{"compound": "N2 adsorbed on Mo(110) precovered with 1.8 CH2CHCHCH2 per nm²", "system": "1.12 nm² cell", "method": "RPBE//rev-vdW-DF2", "remark": "the same calculation in rev-vdW-DF2 missed its lab check on clean surfaces; the layer has a lower arrangement that the search missed", "surface binding energy of the adsorbate, Eb (negative if bound) [eV]": -0.78, "adsorption energy relative to that on the clean surface (positive = destabilized) [eV]": -0.01}
{"compound": "SiH3(NMe2) adsorbed on AlN(10-10), with one F on each top Al and one H on each top N", "system": "coverage 1.08 per nm², intact", "method": "r2SCAN+rVV10", "remark": "not checked against measurements", "adsorption energy, negative when adsorption is favourable [eV]": -0.53}
{"compound": "CH3NCCH2 adsorbate on Ni2Al3(10-11), Al-terminated", "method": "RPBE//rev-vdW-DF2", "remark": "the same calculation in rev-vdW-DF2 missed its lab check", "surface binding energy of the adsorbate, Eb (negative if bound) [eV]": -2.32, "formation energy w.r.t. CH4(g) + NH3(g) + H2(g) [eV]": 3.05}
{"compound": "TiCl3* on Si/Ti-terminated Ti5Si3(0001)", "method": "RPBE//rev-vdW-DF2", "remark": "the same calculation in rev-vdW-DF2 missed its lab check; the program warned about an electronic state", "surface binding energy of the adsorbate, Eb (negative if bound) [eV]": -2.93, "energy of formation from Ti(s), HCl(g) and H2(g) [eV]": -5.76}
{"compound": "Al(CH3CH(CH2)CH3)2(Me-amd) on Al/Ru-terminated RuAl(110)", "system": "Me-amd: N,N'-dimethylacetamidinate", "method": "optB88-vdW//rev-vdW-DF2", "remark": "the same calculation in rev-vdW-DF2 missed its lab check", "surface binding energy of the adsorbate, Eb (negative if bound) [eV]": -2.59, "formation energy (reference phases: Al(s), CH4(g), NH3(g), H2(g)) [eV]": 5.51}
{"compound": "HBr on α-quartz SiO2(0001) with 9.7 F per nm²", "system": "coverage 0.70 per nm², intact", "method": "HSE06-D3//r2SCAN+rVV10", "remark": "not checked against measurements", "adsorption energy, negative when adsorption is favourable [eV]": -0.20}
{"compound": "adsorbed NO on Ru(0001) with preadsorbed CO at 9.8 per nm²", "system": "1.02 nm² cell", "method": "RPBE//rev-vdW-DF2", "remark": "the same calculation in rev-vdW-DF2 missed its lab check on clean surfaces", "surface binding energy of the adsorbate, Eb (negative if bound) [eV]": -1.57, "adsorption energy relative to that on the clean surface (positive = destabilized) [eV]": 0.61}
{"compound": "EtOH adsorbed on Cu(100), with half a layer of Cl in fourfold hollows (c(2×2))", "system": "coverage 0.99 per nm², intact", "method": "vdW-DF2", "remark": "not checked against measurements", "adsorption energy, negative when adsorption is favourable [eV]": -0.29}